Computed values

second intermediate in the aqueous cleavage of the B-N bond of B(NH2)2-NHB(NH2)2 (a cluster model of boron nitride) by HF2⁻, 3 further explicit waters, etchant at 1 mol/L, associative path; at this point: adduct; B3LYP-D4/C-PCM; distance between the central B and the leaving N 1.593 Å; B–F distance to the incoming group 1.439 Å; bond angle between the newly attached and departing groups 106 °
amorphous In-Zn oxide (In:Zn = 5:1), Zn atom (bonded to 4 O; 3.48 Å from the defect) at an O vacancy holding one H (charge -1; as H on metal; the missing O was bonded to 3 In; nearest metals In at 1.9 Å, In at 2.0 Å, In at 3.4 Å, In at 3.5 Å and Zn at 3.5 Å); HSE06 on r2SCAN geometries (remark: such values missed their lab check; a learned potential made the glass; it may ionize in a larger cell; metals trap two of the electrons, and in HSE06 such forms are almost never as stable as charge +1); QCC C_Q for Zn-67 25.2 MHz
O vacancy with 2 F atoms added near the interface between SiO2 and GaN(1-100), 0.7 Å into the a-SiO2 from interface 1; hybrid DFT (HSE06) (remark: one site in one model); net spin moment, q = +1 1 μ_B; Hirshfeld spin population of the most spin-polarized atom, N, charge state +1 0.75 μ_B
an As vacancy near the interface of HfO2 on Ga-terminated GaAs(001), 1.8 Å into the GaAs from interface 1, the upper cation-terminated (001) face of GaAs against HfO2, at a site bonded to 4 Ga, Fermi level at the VBM of GaAs, against grey As; HISS (remark: one site in one model; not checked against measurements); formation energy for a defect charge of +3 1.67 eV; formation energy for a defect charge of +2 2.22 eV; formation energy for a defect charge of +1 2.26 eV; formation energy for a defect charge of 0 3.46 eV; formation energy for a defect charge of -1 4.61 eV
an O vacancy in amorphous In-Ga-Zn oxide (In:Ga:Zn = 3:2:1), 174-atom sample no. 6; DFT (r2SCAN) (remark: a learned potential made the glass; not checked against measurements); site-averaged energy over all O sites above the lowest-energy form found, q = +2, locally relaxed 1.66 eV
clean W(110), surface W atom (bonded to 10 W, and to C and Co of the adsorbate; level with the adsorbate-free surface's top heavy atom) beside the adsorbed product of the step Co(C5H5)(CO)* → Co(C5H5)* + CO* (earlier: CoCp(CO)2 dissociates at its bond to CO), at a coverage of 0.88/nm²; r2SCAN+rVV10 (remark: the product may have lower forms); minimum bond distance r_min(W–W) 2.69 Å; maximum W–W bond length 3.19 Å; surface–adsorbate W–C bond length 2.68 Å; surface–adsorbate W–Co bond length 2.74 Å
a CuInP2S6-type monolayer of CuInP2Se6, at +4% biaxial strain, relaxed from a polar start, dipole pointing up; HSE06 on r2SCAN+rVV10 geometries (remark: not checked against measurements); out-of-plane 2D polarisation (positive upwards) 3.35 pC/m; vacuum-to-vacuum electrostatic potential step (top minus bottom) 0.378 V
gas-phase dissociative ionization e⁻ + Hf(CF3)(NMe2)3 → Hf(CF3)(NMe2)2 + NMe2⁺ (rearranged) + 2 e⁻; r2SCAN-D4//ωB97X-D3(BJ) (remark: not checked against measurements); thermochemical threshold at 0 K 10.06 eV
a-InGaZnO (In:Ga:Zn = 1:2:1), Ga atom (bonded to 5 O; 2.79 Å from the defect) at an O vacancy (charge +2; the missing O was bonded to 1 In, 1 Ga and 1 Zn; nearest metals Zn at 2.4 Å, Ga at 2.8 Å, In at 2.9 Å, Ga at 3.1 Å and Ga at 3.2 Å); DFT (r2SCAN) (remark: not checked against measurements; a learned potential made the glass; without the cell's charged background, about 0.2 eV higher per unit of positive charge; with the core hole its sign may differ); initial-state Ga 1s core-level binding energy shift relative to the Ga average in the defect-free film 0.46 eV; Ga 1s binding energy shift without final-state effects, relative to the same atom in the absence of the defect 0.19 eV
short-circuited Mo(110)/Hf0.5Zr0.5O2(001)/Mo(110) capacitor with a polar Pca2_1 film, 8 cation planes thick, ordered alloy, bcc Mo strained to fit the film, abrupt single-domain model, polarization counted from cubic fluorite, with 1/6 O added for each outermost cation at its top interface, at the top electrode; TASK on r2SCAN+rVV10 geometries (remark: the same calculation in r2SCAN+rVV10 missed its lab check; includes any change in the interface's bonding); n-type SBH difference between polarization states (away from minus toward the electrode) -0.23 eV
a-HfOF2, ligand transfer F* + Al(CH3)3 → CH3* + AlF(CH3)2, which hands CH3 to a top Hf atom (originally bonded to 6 F), 1.39 nm² supercell; RPBE//r2SCAN+rVV10 (remark: r2SCAN+rVV10 missed its lab check on barriers; a higher saddle may lie on the way; one site of one small amorphous model; the barrier may be largely the molecule's release from another site); activation energy Ea, referenced to the adsorbed state 0.33 eV; TS energy relative to separated reactants 0.36 eV; reverse barrier from the adsorbed products 1.00 eV
O at an interstitial site in low-density amorphous InGaZnO4, ρ = 5.53 g cm⁻³, at a site where it rests at charge 0 as a peroxide ion, with O bonded to Zn at 2.00 Å, Ga at 2.05 Å, In at 2.38 Å, and O bonded to Zn at 1.97 Å, Zn at 2.11 Å; HISS (remark: a learned potential made the glass; not checked against measurements, and a related check on crystals missed; a single hole may be bound too weakly; one site in one model; includes a lasting rearrangement of the glass); acceptor level (1-/0) below Ec 1.30 eV; double acceptor level (2-/1-) below Ec 1.77 eV; acceptor level (1-/0) above Ev 2.20 eV; double acceptor level (2-/1-) above Ev 1.73 eV
baddeleyite-type hafnium oxide, substitutional Mg impurity at the Hf site neighboring interstitial Cu, charge 0, spin 1/2, about C1 symmetry, nucleus: O with 1 Cu at 1.90 Å, 2 Hf at 2.08 to 2.16 Å and 1 Mg at 2.27 Å, 1.9 Å from the atom with the most spin; hybrid DFT (HSE06); isotropic hyperfine interaction with the oxygen-17 nucleus -34.9 MHz; anisotropic ¹⁷O hyperfine coupling constant b (A∥ = a + 2b) -16.1 MHz; ¹⁷O quadrupole coupling constant -3.41 MHz; electric field gradient asymmetry parameter 0.13; net spin within the atom's Voronoi cell 0.089 electrons; spin-up minus spin-down s occupation in the atom's PAW sphere 0.005 electrons
XeF2 adsorbed on bare In0.5Ga0.5As(110), coverage 0.69 per nm², intact; r2SCAN+rVV10 (remark: the alloy is an ordered stand-in; at best metastable, as a reacted form is lower in r2SCAN+rVV10); adsorbate net charge from Bader analysis -0.10 e; VL shift upon adsorption -0.13 eV
wurtzite aluminum nitride in P63mc, substitutional B impurity at the Al site neighboring a substitutional Li impurity at the Al site, defect charge of -2; DFT (r2SCAN) (remark: such values missed their lab check); initial-state N 1s core-level shift ΔEB with respect to the perfect crystal for the atom at 1.0 Å from the defect centre -1.60 eV; initial-state ΔEB(N 1s), defective minus perfect crystal, for a single atom 2.3 Å from the defect centre (lower signed value of 2 site types there) -0.68 eV; N 1s BE(defective) − BE(pristine), initial state only, single atom, higher-valued of 2 kinds of site at 2.3 Å from the defect centre -0.62 eV; initial-state ΔEB(N 1s), defective minus perfect crystal, for a single atom 2.6 Å from the defect centre (lower signed value of 2 site types there) -2.14 eV; N 1s BE(defective) − BE(pristine), initial state only, single atom, higher-valued of 2 kinds of site at 2.6 Å from the defect centre -1.98 eV; initial-state N 1s core-level shift ΔEB with respect to the perfect crystal for the atom at 3.1 Å from the defect centre -0.63 eV
the reaction 2 Ni(EtCp)2(g) + SiH3Cl(g) → Ni2Si(s) + 4 cyclo[C(CHCH3)CHCHCHCH](g) + 3 H2(g) + HCl(g); r2SCAN+rVV10//rev-vdW-DF2 (remark: this method missed its lab check, putting depositions too far uphill); reaction energy (electronic) 3.13 eV; ΔrG at 200 °C, pi = 1 bar for every gas -0.81 eV; ΔrG at 300 °C, pi = 1 bar for every gas -1.49 eV; ΔrG at 400 °C, pi = 1 bar for every gas -2.19 eV